crystal, symmetry, theory, mean electron mass [m_e]
tetragonal Cs3Ag2Cl3I2, #139, DFT (r2SCAN), 0.42
trigonal Cs2NaMnH6, #164, DFT (r2SCAN), 1.47